First-principles data

## Ca2MgBi2 (space group Cmc21, orthorhombic)
r2SCAN results
bulk modulus B_0: 32 GPa

## ScMg2Al (space group P4mm, tetragonal)
r²SCAN, Reuss's bound at 300 K results
B_R (300 K, r2SCAN): 49.5 GPa

## ordered Mg0.75Zn0.25O (space group Pmn21, orthorhombic)
strained cells' stresses (r²SCAN) results
input longitudinal modulus for the AMSET calculation: 194 GPa

## Cu2MgGeTeSe3 (space group Cm, monoclinic)
r2SCAN results
ΔH_f: -0.51 eV atom⁻¹

## Mo3Mn3B4 (space group Amm2, orthorhombic)
PBEsol results
maximum spin polarization of the phonon-limited current over all directions: 0.00 %
magnitude of the mean spin polarization P of the phonon-limited conductivity: 0.00 %
electron-phonon resistivity at 300 K along the direction of highest conductivity: 50.36 μΩ cm

## PbSe3 (space group P21/m, monoclinic)
r²SCAN+rVV10 results
ΔH_f: -0.23 eV atom⁻¹

## Y3NiAl3Ge2 (space group P-62m, hexagonal)
r2SCAN results
bulk modulus B_0: 92 GPa

## Ni2NbGa (space group P63/mmc, hexagonal), (10-13) surface
r2SCAN results
electron work function: 4.32 eV

## hexagonal Al4SiC4
r²SCAN+rVV10 results
density ρ: 3.04 g/cc
E_compound − E_competing phases: 51 meV per atom
cohesion energy: 5.82 eV atom⁻¹
observed: density = 3.03 g/cm³ (hexagonal)

## NaBa2ReO6 (space group I4/m), temperature: 300
Boltzmann equation in the hybrid HSE06 results
avg. phonon linewidth/frequency (300 K, BTE, HSE06): 8.21 %

## BaZrSi3O9 (space group P-6c2, hexagonal)
r2SCAN results
remark: without LO-TO splitting
highest optical phonon frequency at Γ: 1120 cm^-1

## SrZnOTe (space group P63mc, hexagonal)
r²SCAN with the gap of HSE06, with independent particles results
highest principal refractive index n_max (532 nm): 2.60

## Na2ZnGeO4 (space group Pc)
r²SCAN+rVV10 results
density ρ: 3.94 g/cc
E_compound − E_competing phases: -18 meV per atom
cohesion energy: 4.34 eV atom⁻¹

## ZnIn2GeN4 (space group Pmn21, orthorhombic), temperature: 600, bands: hse06, carriers: electrons, doping: 19
phonons at Γ and the response to a field (r²SCAN) results
ε_s (AMSET input): 11.9
effective phonon energy for polar optical scattering: 72 meV

## Ni3B (space group Pnma)
r2SCAN results
ρ_ph(300 K) along the best-conducting direction (r2SCAN): 14.05 μΩ cm

## Li3LuO3 (space group R-3, rhombohedral)
harmonic phonons in HSE06 (as a correction to r²SCAN's) results
HSE06 rms displacement of Li along one axis at 298 K: 0.106 Å
average vibrational frequency of Li (HSE06): 434 cm^-1